Simulation summary

Calculations on CaVB4 (P6/mmm) with BEEF-vdW (remark: doubtful: it includes the strain energy of another functional's geometry) yield a formation energy of -0.47 eV per atom.